{"formula": "wurtzite GaN", "sg": "P6_3mc", "case": "manganese–zinc defect pair (Mn_Ga–Zn_Ga), charge -1, spin 2, about Cs symmetry, nucleus: Mn with 4 N at 1.89 to 2.01 Å, part of the defect and with the most spin", "xc": "HSE06", "remark": "transition-metal guests' couplings missed their lab check; the orbital term is left out, and may be large", "principal ⁵⁵Mn hyperfine value (smallest in size) [MHz]": -66.7, "principal ⁵⁵Mn hyperfine value (middle in size) [MHz]": -96.2, "principal ⁵⁵Mn hyperfine value (largest in size) [MHz]": -146, "core-polarization part of the isotropic ⁵⁵Mn hyperfine coupling [MHz]": -237}